Simulation summary

We ran DFT-PBEsol on a Cu substitutional on Au (Cu_Au) (next to 11 Au and 1 Ir) in Au8Ir [I4/mmm] (4.17% Cu doping) and found that its average DOS within approximately ±0.4 eV of the Fermi level is 0.550 states/eV per atom. When the (110) face of NaCl-type gallium(II) telluride (8.2 Å thick layer) is calculated with hybrid DFT (HSE06) (remark: doubtful: it includes the strain energy of another functional's geometry), the γ_surf is 0.27 J/m^2. We ran DFT-PBEsol on InGaAl4Sb6 [Cm] and found that its direction-averaged hole mass mh (harmonic mean) is 0.118 m_e. When Co substituting for Fe (site 4 of 6) in MnFe6Pt3Ni4 [P4mm] (16.7% Co) is calculated with hybrid DFT (HSE06) (remark: doubtful: it relaxed to a cell whose proportions differ from the given one's by over 8%), the average DOS within approximately ±0.4 eV of the Fermi level is 0.292 states/eV per atom, the degree of spin polarisation around EF is -28.38 %, the total spin moment ms of the cell is 27.72 μ_B and the largest local magnetic moment (spin contribution) is 4.220 μ_B. When the (010) face of N5Sc4Zr [Immm] (8.9 Å thick layer) is calculated with hybrid DFT (HSE06), the computed Eg is 0.00 eV. We ran DFT-PBEsol on a C substitutional on O (C_O) (3-fold site) in BiMgO6Rh2 [R3] (site fraction 1/24) and found that its average DOS within approximately ±0.4 eV of the Fermi level is 0.297 states/eV per atom. We ran DFT (r2SCAN) on the (110) face of AgCuLa2 [Pmc2_1] (7.3 Å thick layer) and found that its average DOS within approximately ±0.2 eV of the Fermi level is 1.041 states/eV per atom. When a neutral Hf vacancy (V_Hf) (site 1 of 2) in Hf2O9Pb3Sn [P3m1] (simulation box of 30 atoms) is calculated with hybrid DFT (HSE06) (remark: doubtful: the moment doesn't fit the electron count, so bands are partly filled on this k-mesh), the computed largest energy gap near the Fermi level is 1.460 eV, the computed energy gap between occupied and unoccupied states is 0.000 eV, the total spin moment ms of the cell is 3.5 μ_B and the largest local magnetic moment (spin contribution) is 0.893 μ_B. When the (010) face of Mg2O3Zn [Ama2] (11.9 Å thick layer) is calculated with MS1, the computed Eg is 2.48 eV. When the (11-20) face of AlCu2FeO4 [P-3m1] (4.2 Å thick layer) is calculated with hybrid DFT (HSE06) (remark: doubtful: it includes the strain energy of another functional's geometry), the γ_surf is 1.19 J/m^2. When the (001) surface of LaAs2 [P21/c] (5.1 Å film) is calculated with HISS+SOC, the valence band maximum below the vacuum level is 3.64 eV. When CaGa4V2 [I4/mmm] is calculated with DFT (LDA), the average DOS within approximately ±0.4 eV of the Fermi level is 0.707 states/eV per atom. We ran BEEF-vdW on CaGa8Ni4 [C2/m] and found that its average DOS within approximately ±0.4 eV of the Fermi level is 0.370 states/eV per atom. We ran hybrid DFT (HSE06) on Ca substituting for La (7-fold site) in La5YO9 [P31m] (1 in 10) and found that its computed largest energy gap near the Fermi level is 5.002 eV, its total spin moment ms of the cell is 1 μ_B and its largest local magnetic moment (spin contribution) is 0.178 μ_B. When the (110) face of GeNb2Ni2Si [Pmc2_1] (9.8 Å thick layer) is calculated with HSE12s, the work function is 3.53 eV. When GaSc3 [Pm-3m] is calculated with HSE12s, the computed Eg is 0.00 eV. When the (11-20) face of HfNZr [P3m1] (14.5 Å thick layer) is calculated with DFT (r2SCAN), the γ_surf is 2.19 J/m^2. We ran hybrid DFT (HSE06) on a Ca substitutional on Pt (Ca_Pt) (site 3 of 3) in AlPt3 [P4/mbm] (site fraction 1/24) (remark: doubtful: a label or description may not fit the structure that was computed) and found that its ΔE_sub is -0.08 eV. When Ge6Sn [P-1] is calculated with WC, the computed energy gap between occupied and unoccupied states is 0.000 eV. We ran DFT (r2SCAN) on the (100) face of AlRh2Ti [I4/mmm] (4.1 Å thick layer) and found that its work function is 4.42 eV. When an Au substitutional on Ag (Au_Ag) in AgAl4Cu3La2 [P-4m2] (site fraction 1/4) is calculated with hybrid DFT (HSE06), the average DOS within approximately ±0.4 eV of the Fermi level is 0.523 states/eV per atom. When the (101) surface of RhPd4Zn5 [P4/mmm] (11.9 Å film) is calculated with HISS, the work function is 4.20 eV. When a neutral Sr vacancy (V_Sr) (12-fold site) in La3Si4Sr3 [C2] (30-atom supercell, elemental reference states) is calculated with MACE-MPA-0 (machine-learned potential), the defect formation energy is 1.05 eV. We ran DFT (r2SCAN) on the (010) face of CuF4Pb [C2/m] (11.5 Å thick layer) (remark: doubtful: it includes the strain energy of another functional's geometry) and found that its γ_surf is 0.36 J/m^2. We ran DFT (LDA) on the (100) surface of Pd4Ge [Cmmm] (8.0 Å film) and found that its average DOS within approximately ±0.2 eV of the Fermi level is 0.432 states/eV per atom. When the (10-10) surface of Fe2Co2PtNi [P-3m1] (7.0 Å film) is calculated with BEEF-vdW (remark: doubtful: it includes the strain energy of another functional's geometry), the γ_surf is 2.14 J/m^2. We ran DFT (LDA) on the neutral Hg self-interstitial (Hg_i) in Cd4HgS2Se3 [P1] (30-atom supercell, elemental reference states) (remark: doubtful: it includes the strain energy of another functional's geometry) and found that its defect formation energy is 1.40 eV. We ran DFT-PBEsol on the (010) face of CrN3U2 [Immm] (7.4 Å thick layer) (remark: doubtful) and found that its work function is 2.79 eV. When Au4In3Sb [Cm] is calculated with TM (remark: doubtful: it includes the strain energy of another functional's geometry), the alloy formation enthalpy from the P21/m parent compounds AuSb and AuIn is 23.92 meV per atom. When an Al substitutional on Ge (Al_Ge) in hexagonal CoGeMn (site fraction 1/12) is calculated with DFT-PBEsol, the average DOS within approximately ±0.4 eV of the Fermi level is 0.784 states/eV per atom, the degree of spin polarisation around EF is -11.50 %, the total spin moment ms of the cell is 34.78 μ_B and the largest local magnetic moment (spin contribution) is 2.542 μ_B. When Fe substituting for Ti in MgLu2TiO6 [P21/c] (1 in 4) is calculated with DFT-PBEsol (remark: doubtful), the ΔE_sub is 5.87 eV. We ran DFT (r2SCAN) on the (101) face of BiF2Sr2 [I4/mmm] (7.8 Å thick layer) and found that its γ_surf is 0.68 J/m^2.